Calculated properties

formula, case, functional, remark, result
corundum (Al2O3), "Ca_Al-V_O associate, charge +2, spin 1/2, about C1 symmetry, nucleus: O with 3 Al at 1.84 to 1.91 Å and 1 Ca at 2.33 Å, 2.67 Å from the atom with the most spin", r2SCAN on HSE06 geometries, in a test radical the isotropic part was over 25% off the all-electron value, isotropic ¹⁷O hyperfine constant A_iso -5.02 MHz; ¹⁷O dipolar hyperfine coupling T (A∥ = a_iso + 2T) -5.72 MHz
reaction Ti(N(CH3)2)2Cl2* → Ti(N(CH3)2)2Cl* + Cl* on Si-terminated C54-TiSi2(111) precovered with 13.9 H per nm², periodic surface cell of 1.36 square nanometres, RPBE//rev-vdW-DF2, the surface itself rearranges; may include a further rebuilding of the surface; it binds differently on the clean surface, "TS energy shift, covered minus clean surface, gas-referenced 0.71 eV"